Computed values

compound, system, method, remark, Bader charge of the attacked Ca [e], Bader charge of the leaving O [e], Bader charge of the molecule's attacking H [e], Bader charge of the transferred H [e]
CaMgSi2O6 in the amorphous state, "reaction Ca-O + H2 → Ca-H + H-O of one molecule with one Ca-O bond, at one 2.47 Å bond picked as typical, with the attacked Ca bonded to 5 O, and the leaving O to 1 Si, 2 Mg and 1 Ca at angles of 92°, 97° and 117° to the bond, at the transition state", r²SCAN+rVV10, a learned potential made the glass; other bonds change too, 1.60, -1.49, -0.68, 0.64